SrLaNiH5 (P2_1/c) by DFT (r2SCAN) → bulk modulus 43 GPa
GdAu3O6 (I4_1/a), gap: HSE06, wavelength: 1064, thickness: 500 by r²SCAN with independent particles and HSE06's gap, at long wavelengths → static refractive index in the independent-particle approximation 2.42, IPA birefringence Δn(0) in the static limit 0.194
(10-12) ordered Hf0.25Zr0.75N surface (P-3m1) by DFT (r2SCAN) → surface energy per unit area 2.10 J m-2
ordered CuBSe1.5S0.5 (C2) by DD-r²SCANH with spin-orbit coupling → DD-r²SCANH direct–fundamental gap difference E_g,dir − E_g 0.00 eV
(1 0 -1) Ba4PdAs2 surface (Cc) by r²SCAN+rVV10 (remark: perhaps lowered by a distortion) → surface energy per unit area 0.66 J m-2
Ni4GaGe3 (Pmc2_1) by Meep, on r²SCAN → WGP ER (λ = 365 nm) 25.7 dB, transmission of the wire grid at 365 nm 66 %
LaSm2Th4N7 (P6_3/mmc) by DFT (r2SCAN) → ΔE_f -1.68 eV/atom
ilmenite-type ZnGeO3 by a fit to the RPA's screening (on r²SCAN's bands) → screening parameter μ 1.50 Å⁻¹
MnFeB (C2/m) by DFT (r2SCAN) → net spin moment 0.00 μB per atom
(1 1 0) B2 HfPt surface by DFT (r2SCAN) → surface energy per unit area 1.47 J m-2
Fe3PdAs8 (P2/m) by DFT (r2SCAN) → bulk modulus 114 GPa
PbNb6S8 (P-3) by DFT (PBEsol) → mean atomic volume 17.5 Å³/atom